r2SCAN on HSE06 geometries run on alpha-quartz SiO2 in #154, Re atom occupying a Si lattice site, charge 0, spin 1/2, about C2 symmetry, nucleus: O with 1 Si at 1.63 Å and 1 Re at 1.86 Å, 1.86 Å from the atom with the most spin, mean of 2 alike finished: quadrupole coupling eQVzz/h of ¹⁷O = -3.67 MHz, net spin on the atom (in its Voronoi cell) = 0.058 electrons
BEEF-vdW on rev-vdW-DF2 geometries run on hydroxylated α-Al2O3(0001), with 15.3 bridging OH per nm², ordered monolayer of the aminosilane C16H34F3NSi (O-H* + R-SiMe2(NMe2) → O-SiMe2R* + HNMe2, R = 12,12,12-trifluorododecyl), 2.04 molecules per nm², 2 per cell (remark: this kind of calculation missed its lab check; such changes were mostly too negative) finished: change in work function on coating (the step in the vacuum level, with no band bending) = 0.69 eV
r2SCAN+rVV10//rev-vdW-DF2 run on CCCHC(O)CO(ads) → CCCHC(C)O(ads) + O(ads) on the Rh(100) surface (remark: not checked against measurements) finished: reaction energy (each species adsorbed separately) = 0.03 eV
DD-r2SCAN run on monoclinic HfO2 in P21/c, S on O's site next to Ta on Hf's site, in its lowest form at each charge (remark: not checked against measurements) finished: lowest principal value of the elastic dipole (positive if it expands the crystal) (charge +1, Fermi level at the valence band top) = -7.3 eV, middle principal value of the elastic dipole (positive if it expands the crystal) (charge +1, Fermi level at the valence band top) = 1.6 eV, highest principal value of the elastic dipole (positive if it expands the crystal) (charge +1, Fermi level at the valence band top) = 18.2 eV
r2SCAN with HSE06 band edges run on cubic Dy2O3, Ce atom occupying a Dy lattice site, Wyckoff 8a site with 6 O neighbours, mean distance 2.28 Å, under the most favourable growth conditions, Δμ_Ce = 0 eV and Δμ_Dy = -0.3 eV relative to the elemental phases (remark: the guest's 4f shell is frozen; not checked against measurements) finished: formation energy with Fermi level at valence band top (charge +1) = -3.32 eV, formation energy with Fermi level at valence band top (charge 0) = 0.10 eV, formation energy with Fermi level at valence band top (charge -1) = 5.44 eV, formation energy with Fermi level in mid gap = -0.60 eV
DFT-HSE06 run on diamond cubic Si in Fd-3m, B on Si's site next to Se on Si's site, in its lowest form at each charge finished: change in formation energy at a hydrostatic volume change of -1.5% (charge +1, Fermi level at the valence band top) = -108 meV, change in formation energy at a hydrostatic volume change of +1.5% (charge +1, Fermi level at the valence band top) = 97 meV, change in formation energy at -2% biaxial strain in the (001) plane in the most favourable orientation (charge +1, Fermi level at the valence band top) = -96 meV, change in formation energy at +2% biaxial strain in the (001) plane in the most favourable orientation (charge +1, Fermi level at the valence band top) = 312 meV, change in formation energy at -1% strain under uniaxial stress along [110] in the most favourable orientation (charge +1, Fermi level at the valence band top) = 22 meV, change in formation energy at +1% strain under uniaxial stress along [110] in the most favourable orientation (charge +1, Fermi level at the valence band top) = 64 meV
DFT-r2SCAN run on amorphous multicomponent oxide with In, Ga and Zn cations in a mole ratio of 2:3:1, Zn atom (bonded to 4 O; 3.39 Å from the defect) at an O vacancy holding one H (charge -1; as H on metal; the missing O was bonded to 1 In and 2 Ga; nearest metals In at 1.8 Å, Ga at 1.8 Å, Ga at 2.4 Å, Zn at 2.8 Å and In at 2.9 Å) (remark: not checked against measurements; a learned potential made the glass; metals trap two of the electrons, and in HSE06 such forms are almost never as stable as charge +1; without the cell's charged background, about 0.2 eV higher per unit of positive charge; with the core hole its sign may differ) finished: initial-state Zn 1s binding-energy shift (relative to its element's mean in the defect-free film) = -0.23 eV, initial-state Zn 1s binding-energy shift (relative to the same atom without the defect) = -0.21 eV
DFT-PBEsol run on Ru(0001) with a (2×2) O adlayer at quarter-monolayer coverage in hcp hollows, band of the skeletal bend at C bonded to three C and Pt (mixed with the skeletal bend at CH bonded to two C and Pt; the higher in wavenumber of 2 such; one mode per cell) at the reacting site after the step Pt(MeCp)Me3 → Pt(MeCp)Me2* + Me*, 1.0 nm² surface cell (remark: such values missed their lab check in r2SCAN+rVV10; the product may have lower forms) finished: harmonic wavenumber = 547 cm-1
DD-r2SCAN run on 3C-SiC in F-43m, Sc on Si's site, net spin 0 μB at charge +1 and 1 μB at charge 0 (remark: the spin is unsure; may be a broken-symmetry spin state) finished: transition level above valence band (+1/0) = 0.21 eV, transition level below conduction band (+1/0) = 2.39 eV
PBEsol + Kubo-Greenwood run on Al3 V1 in #139, antisite disorder, D022 ordering, S = 0.75 on a scale where 1 is full order and 0 complete disorder, spin-polarized from parallel moments, frozen ions, averaged over all directions, 1/ρ = 1/ρ↑ + 1/ρ↓ (remark: not checked against measurements; spin mixing could raise it; unreliable and perhaps mostly an artifact, as the method gives even the perfect crystal a sizable resistivity; the host has few or slow carriers, so it may be off severalfold) finished: residual resistivity = 250 μΩ cm
HISS + transition-state theory with r2SCAN prefactors run on V_O in low-density a-InGaZnO4 (4.75 g/cm³), structure 8, 168 atoms per cell (remark: a learned potential made the glass; not checked against measurements; corrected for the glass's own relaxation; a lower path may be missing) finished: log10 of the defect's diffusivity in cm²/s (charge +2, at 100 °C) = -23.6, log10 of the defect's diffusivity in cm²/s (charge +2, at 200 °C) = -19.2, log10 of the defect's diffusivity in cm²/s (charge +2, at 300 °C) = -16.3, log10 of the defect's diffusivity in cm²/s (charge +2, at 400 °C) = -14.3
DFT (LDA) run on rock-salt MgO with 2 B for Mg and 1 Mg vacancy in 16 formula units, lowest arrangement found, stress-free, space group Fmm2, pseudocubic axes a ≤ b ≤ c (remark: the same calculation in r2SCAN+rVV10 missed its lab check) finished: soft-mode frequency along a = 468 cm-1, soft-mode frequency along b = 468 cm-1, soft-mode frequency along c = 200 cm-1, soft-mode share of the ionic permittivity along a = 0.10, soft-mode share of the ionic permittivity along b = 0.10, soft-mode share of the ionic permittivity along c = 0.40
PBEsol on rescaled r2SCAN geometries run on Al2 Cu1 in #140, Mn-H pair (Mn on Cu's site and interstitial H), θ-type cell of 96 sites, r = 1.60 Å, 3 common host neighbours, 3 Al around H (remark: not checked against measurements; the functionals find different magnetic states; may not be converged with the k-mesh) finished: binding energy (positive if they attract) = 0.327 eV
PBEsol on HSE06 geometries run on β-Si3N4 in #176, Rh atom occupying a Si lattice site, charge 0, spin 1/2, about Cs symmetry, nucleus: Si with 4 N at 1.71 to 1.72 Å, 3.11 Å from the atom with the most spin finished: net spin on the atom (in its Voronoi cell) = 0.007 electrons
DFT-r2SCAN run on amorphous multicomponent oxide with In, Ga and Zn cations in a mole ratio of 4:1:1, Zn atom (neighbours O at 1.89, 1.99 and 2.05 Å; H at 1.64 Å; nearest metal In at 3.00 Å; 1.64 Å from the defect) at an O vacancy holding two H (charge 0; as two H on metals; the missing O was bonded to 3 In and 1 Zn; nearest metals In at 2.2 Å, Zn at 2.2 Å, In at 2.3 Å, In at 2.5 Å and Ga at 3.2 Å) (remark: such values missed their lab check; a learned potential made the glass) finished: quadrupole coupling C_Q of ⁶⁷Zn = 20.0 MHz, field-gradient asymmetry η = 0.72
HSE06-D3(BJ)//r2SCAN+rVV10 run on hydroxylated m-ZrO2(001) (7.5 bridging OH nm⁻²), reaction O-H* + O-Hf(C5H5)(NMe2)2* → (O)2Hf(C5H5)(NMe2)* + HNMe2 (later ligand exchange; following O-H* + HfCp(NMe2)3 → O-Hf(C5H5)(NMe2)2* + HNMe2; the grafted Hf is bonded to two O and one OH of the surface), 1.07 nm² supercell (remark: r2SCAN+rVV10 missed its lab check on barriers; the path ends above the lowest product, and the step's own rise may be far lower) finished: overall barrier (largest rise from any state to a later one, desorption included) = 0.87 eV
r2SCAN on HSE06 geometries run on HfZrO4 in Pc, C on O's site next to La on Zr's site, polar orthorhombic phase, Hf and Zr in alternate (001) planes, charge 0, spin 1/2, on the O site with 1 Hf and 2 Zr at a mean 2.11 Å, about C1 symmetry, nucleus: O with 2 Hf at 2.15 to 2.18 Å and 2 Zr at 2.15 to 2.36 Å, 2.55 Å from the atom with the most spin (remark: the sign means little, as η is near 1) finished: quadrupole coupling eQVzz/h of ¹⁷O = -1.26 MHz
transition-state theory on r2SCAN+rVV10 with PBEsol's prefactor run on single Pt atom adsorbed on Ir(110) (remark: this method missed its lab check on barriers; the program warned about an electronic state; the slab's magnetism may be an artefact) finished: rate per path of hopping in the easiest direction (25 °C) = 0.0013 s⁻¹, rate per path of hopping in the easiest direction (100 °C) = 1.4 s⁻¹, rate per path of hopping in the easiest direction (250 °C) = 3900 s⁻¹, rate per path of hopping in the easiest direction (400 °C) = 320000 s⁻¹
LDA on r2SCAN+rVV10 geometries run on short-circuited TaN(111)/Hf0.5Zr0.5O2(001)/TaN(111) capacitor with a polar Pca2_1 film and Ta-terminated electrodes, 8 cation planes thick, ordered alloy, rock-salt TaN strained to fit the film, abrupt single-domain model, polarization counted from cubic fluorite, with 1/2 O removed and 1/2 F added for each outermost cation at its top interface, polarized toward the top interface (remark: not checked against measurements; an electrode reconstructed; an electrode reconstructed in the reference capacitor; includes any change in the interface's reconstruction) finished: energy change from the stoichiometric interface (relative to O2 and F2 at 0 K, uncorrected) = 0.39 eV per O replaced
HSE06 on r2SCAN geometries run on amorphous indium zinc oxide with an atomic In:Zn ratio of 2:1, O atom (bonded to 2 In and 2 Zn; 3.95 Å from the defect) at an O vacancy (charge 0; the missing O was bonded to 3 In and 1 Zn; nearest metals In at 1.2 Å, In at 2.2 Å, In at 2.4 Å, Zn at 2.6 Å and In at 3.6 Å) (remark: such values missed their lab check; a learned potential made the glass; it may ionize in a larger cell) finished: quadrupole coupling C_Q of ¹⁷O = 3.47 MHz
DFT-HSE06 run on wurtzite GaN in P63mc, Ge on Ga's site next to Li on Ga's site, charge +1, spin 1, about C1 symmetry, nucleus: Ga with 4 N at 1.93 to 1.95 Å, 3.88 Å from the atom with the most spin finished: quadrupole coupling eQVzz/h of ⁶⁹Ga = 14.1 MHz, field-gradient asymmetry η = 0.34, net spin on the atom (in its Voronoi cell) = -0.005 electrons, net s spin on the atom (in its PAW sphere) = -0.006 electrons, net p spin on the atom (in its PAW sphere) = -0.009 electrons, net d spin on the atom (in its PAW sphere) = 0.010 electrons
r2SCAN ΔSCF run on hexagonal La2O3, Ge atom occupying a La lattice site neighboring a H interstitial, charge +2, atom: O with 5 La at 2.40 to 2.81 Å, 3.6 Å from the defect (remark: such values missed their lab check) finished: core-level O 1s binding-energy shift (relative to the same site in the perfect crystal) = -0.08 eV, core-level O 1s binding-energy shift (relative to the mean over O's sites in the perfect crystal) = -0.35 eV, initial-state part of the O 1s shift (relative to the same site in the perfect crystal) = -0.17 eV, final-state (screening) part of the O 1s shift (relative to the same site in the perfect crystal) = 0.09 eV
HSE06 on r2SCAN geometries run on amorphous-phase Ga2O3, Ga atom (bonded to 4 O; 3.20 Å from the defect) at an O vacancy holding one H (charge +1; as H on metal; the missing O was bonded to 3 Ga; nearest metals Ga at 1.9 Å, Ga at 2.2 Å, Ga at 2.2 Å, Ga at 3.2 Å and Ga at 3.4 Å) (remark: such values missed their lab check; a learned potential made the glass) finished: quadrupole coupling C_Q of ⁷¹Ga = -17.6 MHz
transition-state theory on HSE06-D3(BJ)//r2SCAN+rVV10 run on H-covered Ge(100)-(2×1) at 1 ML (one H per dimer atom), reaction Ge-H* + AlMe3 → Ge-Me* + AlHMe2 (ligand's swap with surface hydrogen), 1.28 nm² supercell (remark: not checked against measurements) finished: log10 of the rate of crossing the barrier in s⁻¹ (from the gas at 1 Torr, per free site, 100 °C) = -6.2, log10 of the rate of crossing the barrier in s⁻¹ (from the gas at 1 Torr, per free site, 200 °C) = -5.1, log10 of the rate of crossing the barrier in s⁻¹ (from the gas at 1 Torr, per free site, 300 °C) = -4.3, log10 of the rate of crossing the barrier in s⁻¹ (from the gas at 1 Torr, per free site, 400 °C) = -3.8, log10 of the rate constant of crossing the barrier in s⁻¹ (from the adsorbed state, 100 °C) = -2.2, log10 of the rate constant of crossing the barrier in s⁻¹ (from the adsorbed state, 200 °C) = 0.8